A neutral Se vacancy (next to 1 Hf and 2 V) in HfVS2Se2 [Cm] (36-atom cell) was studied in PBEsol+DMFT, where its largest lasting moment of a d shell in the paramagnet equals 1.536 μB and its largest instantaneous moment of a d shell equals 2.190 μB.

Within PBEsol+DMFT, a (0001) surface slab of SnGa2Mn2 (~15 Å thick, indexed on the ordered crystal's axes, outermost Ga replaced by Al) is found to have a largest lasting moment of a d shell in the paramagnet of 2.719 μB and a largest instantaneous moment of a d shell of 3.066 μB.

Within PBEsol+DMFT, CuZnCr4S8 [F222] is found to have a largest lasting moment of a d shell in the paramagnet of 2.955 μB and a largest instantaneous moment of a d shell of 3.213 μB.

A sheet of FeWO4Cl [P4/nmm] (2 layers) was studied in PBEsol+DMFT (remark: not the ground state), where its largest lasting moment of a d shell in the paramagnet equals 4.675 μB and its largest instantaneous moment of a d shell equals 4.707 μB.

Rh6IrFe2 [C2/m] was studied in PBEsol+DMFT, where its largest lasting moment of a d shell in the paramagnet equals 2.339 μB and its largest instantaneous moment of a d shell equals 2.720 μB.

Pd_Ni in VNi2PO7 [Cm] (substituted fraction x = 1/6) was studied in PBEsol+DMFT, where its largest lasting moment of a d shell in the paramagnet equals 1.885 μB and its largest instantaneous moment of a d shell equals 1.919 μB.

Within PBEsol+DMFT, Rh_Mg in antifluorite dimagnesium carbide (doped with 6.25% rhodium) is found to have a largest lasting moment of a d shell in the paramagnet of 0.083 μB and a largest instantaneous moment of a d shell of 1.079 μB.

H4Mn2P2SO9 [P1] (far configuration) was studied in PBEsol+DMFT (remark: not the ground state), where its largest lasting moment of a d shell in the paramagnet equals 4.007 μB and its largest instantaneous moment of a d shell equals 4.089 μB.